Computed values

PET-OMAD-S (machine-learned potential) predicts that tetragonal molybdenum aluminum silicide (Mo6AlSi) (P4/mmm) (remark: doubtful: the cell is unstable against strain in DFT) has a second-order elastic constant C11 of 213.7 GPa, a second-order elastic constant C12 of 249.6 GPa, a second-order elastic constant C13 of 226.0 GPa, a second-order elastic constant C33 of 240.2 GPa and a second-order elastic constant C44 of 69.63 GPa. WC gives tetragonal In2Ga3As4Sb (I-4m2) (under uniaxial strain of +1% in the [100] direction) a computed E_gap of 0.00 eV. GW (G₀W₀@r²SCAN) gives orthorhombic strontium chromium fluoride (Sr2CrF6) (Cmce) a computed E_gap of 5.50 eV. OFR2 predicts that monoclinic Mg2Cu4SiGeS6Se2 (Cm) (pressure: 20 GPa) has an orientationally averaged effective hole mass (harmonic average) of 0.579 m_0. B3LYP predicts that CSe2 (Pnma) has a computed lowest direct bandgap of 3.327 eV. MEAM (force field) gives tetragonal Mn-Co-Ni compound Mn4Co3Ni (P4/mmm) a second-order elastic constant C11 of 148.7 GPa, a second-order elastic constant C12 of 197.3 GPa, a second-order elastic constant C13 of 165.1 GPa, a second-order elastic constant C33 of 194.7 GPa and a second-order elastic constant C44 of 91.34 GPa. PET-OMAD-S (machine-learned potential) gives orthorhombic gold silver arsenide (Au2Ag6As) (Immm) (same cell size and shape as Au2Ag6Sb) a bulk modulus K of 94 GPa. PBEsol gives K2TaBr6 (Fm-3m) (+2.4% uniaxial strain along [110]) a V/N of 31.0 Å³ per atom.